First-principles data

- ZnVS2 in R-3m: DFT-r2SCAN calculated E_gap 0.82 eV
- NiPtCl6 in R-3: DFT-PBE calculated E_gap 0.59 eV
- FeRuBr6 in C2/m: PBE+U calculated E_gap 0.00 eV
- K2NaMnF6 in P4/mnc: r2SCAN+U calculated E_gap 1.73 eV
- TlThF5 in P21/m: DFT-HSE06 calculated E_gap 5.46 eV
- Ba2SrWO6 in C2/m: PBE0 calculated E_gap 5.11 eV
- TlHg2ScF6 in Pmmm: an optimally tuned hybrid with spin-orbit coupling calculated E_gap 4.22 eV
- NbOBrF2 in Cm: r2SCAN+rVV10 calculated E_gap 2.18 eV
- MoTcF7 in Cmmm: r2SCAN+U calculated E_gap 1.65 eV
- Tl4Ba3O5 in P-3m1: DD-r2SCANH with spin-orbit coupling calculated E_gap 2.18 eV
- Na3SbO4 in P2/c: DFT-HSE06 calculated E_gap 4.20 eV
- TiAu4ZnGa2 in P4/mmm: DFT-r2SCAN calculated E_gap 0.00 eV
- KMg2PS in I4mm: DFT-r2SCAN calculated E_gap 2.66 eV
- Pt3Se2Br2 in Immm: DFT-HSE06 calculated E_gap 1.38 eV
- LiCuFe2S4 in P-1: DFT-r2SCAN calculated E_gap 0.93 eV
- Tl3Bi2O4Br3 in P4/mmm: r2SCAN+rVV10 calculated E_gap 1.86 eV